Q: What does r2SCAN give for Cu<sub>4</sub>Pd<sub>3</sub>Zr<sub>2</sub> (space group C2/m)?
A: The resistivity times mean free path along worst axis is 22.9 ×10⁻¹⁶ Ω m².

Q: What does r2SCAN+rVV10 give for Au<sub>2</sub>N<sub>2</sub>Sr<sub>5</sub> (space group C2/m)?
A: The states at the Fermi level is 0.30 per eV per atom.

Task: estimate the r2SCAN result for Hf2Pt4Zn3 (space group C2/m).
Answer: absorption of a small sphere in water (400 to 700 nm) 14 μm²/μm³ and absorption of a small sphere in water (700 to 1350 nm) 4.3 μm²/μm³

Task: estimate the r2SCAN result for URuH5 (space group Immm, orthorhombic).
Answer: wavelength (dip in reflectance) 520 nm and reflectance (dip in reflectance) 25 %

Task: estimate the r2SCAN result for Zr6O (space group P-31m).
Answer: states at the Fermi level 0.57 per eV per atom

Task: estimate the r2SCAN+U shifted to the HSE06 gap result for Ca<sub>3</sub>Fe<sub>2</sub>Ga<sub>2</sub>O<sub>10</sub> (space group Pc).
Answer: refractive index at 589 nm (perpendicular to the ab plane) 2.66, refractive index at 589 nm (along a) 3.03 and refractive index at 589 nm (along b) 3.27

Q: What does r2SCAN give for DyGa (space group Cmcm)?
A: The site moments without 4f moments (Dy) is 0.09 μB.

Task: estimate the r2SCAN+rVV10 result for Br<sub>10</sub>RhY<sub>6</sub> (space group P-1).
Answer: electron effective mass 7.80 electron masses

Q: What does r2SCAN give for B<sub>10</sub>IrY<sub>2</sub> (space group Pbam)?
A: The nearest neighbours (B–B) is 1.65 Å, the nearest neighbours (Ir–B) is 2.21 Å and the nearest neighbours (Y–B) is 2.89 Å.

Q: What does r2SCAN give for Be<sub>13</sub>La (space group Fm-3c)?
A: The elastic constant (C11) is 265 GPa, the elastic constant (C12) is 28.9 GPa and the elastic constant (C44) is 119 GPa.

Q: What does r2SCAN shifted to the HSE06 gap give for AlO<sub>7</sub>P<sub>2</sub>Rb (space group P-1)?
A: The refractive index at 589 nm (at 38° from c) is 1.58, the refractive index at 589 nm (at 25° from a) is 1.59 and the refractive index at 589 nm (at 52° from c) is 1.60.

Task: estimate the r2SCAN+rVV10 result for C10H5F5Fe (space group P21/m) (remark: elastically unstable).
Answer: density 2.13 g/cm³

Task: estimate the r2SCAN result for CrCo2Rh (space group I-4m2).
Answer: wavelength (dip in reflectance) 460 nm and reflectance (dip in reflectance) 59 %

Task: estimate the r2SCAN+rVV10 result for Bi<sub>3</sub>SbSe<sub>8</sub>Tl<sub>4</sub> (space group R-3m).
Answer: quadrupole coupling size (Sb) 5.08 MHz and highest NQR line (Sb) 1.53 MHz

Q: What does r2SCAN+rVV10 give for C<sub>10</sub>H<sub>19</sub>Br<sub>2</sub>N<sub>3</sub> (space group P2<sub>1</sub>)?
A: The bulk over shear modulus is 3.02, the longitudinal sound speed is 3.28 km/s, the transverse sound speed is 1.57 km/s, the mean sound speed is 1.77 km/s, the Debye temperature is 244 K and the minimum lattice thermal conductivity is 0.77 W/(m K).

Q: What does r2SCAN give for Ge<sub>2</sub>NbTi<sub>2</sub> (space group P4/mbm)?
A: The bulk modulus is 156 GPa.

Task: estimate the r2SCAN result for HfZrMoCu (space group F-43m).
Answer: elastic constant (C11) 216 GPa, elastic constant (C12) 116 GPa and elastic constant (C44) 67.6 GPa

Task: estimate the r2SCAN result for Au<sub>2</sub>BaGeIn (space group P4/nmm).
Answer: mean Bader charge (Ba) 1.32 e, mean Bader charge (Au) -0.88 e, mean Bader charge (In) 0.35 e and mean Bader charge (Ge) 0.09 e

Q: What does HSE06 give for Co2SbAs (space group Pmmn)?
A: The sizes of the largest moments within atomic spheres (Co) is 1.48 μB.

Q: What does r2SCAN give for B<sub>2</sub>BiO<sub>6</sub>Y (space group R-3)?
A: The field gradient Vzz (B) is 3.13 ×10²¹ V/m², the field gradient's asymmetry (B) is 0.00, the quadrupole coupling size (B) is 3.07 MHz, the highest NQR line (B) is 1.53 MHz, the field gradient Vzz (O) is -5.84 ×10²¹ V/m² and the field gradient's asymmetry (O) is 0.77.

Q: What does r2SCAN+rVV10 give for Nd3Au3Bi4 (space group I-43d)?
A: The formation energy is -0.86 eV per atom.

Task: estimate the r2SCAN result for AlSc<sub>3</sub>Zr<sub>2</sub> (space group Cmmm).
Answer: quadrupole coupling size (Al) 2.25 MHz and highest NQR line (Al) 0.605 MHz

Task: estimate the r2SCAN result for Mo<sub>3</sub>TiVW (space group P2<sub>1</sub>/m).
Answer: permittivity at 633 nm (ε1) -2.1 and permittivity at 633 nm (ε2) 28

Q: What does r2SCAN+rVV10 shifted to the HSE06 gap give for PuSe<sub>4</sub>Tl<sub>4</sub> (space group C2/m)?
A: The refractive index at long wavelengths is 3.23, the electronic permittivity is 10.4, the refractive index at 589 nm is 3.42, the birefringence at long wavelengths is 0.132, the birefringence at 589 nm is 0.114 and the onset of direct absorption at 1 per μm is 1.04 eV.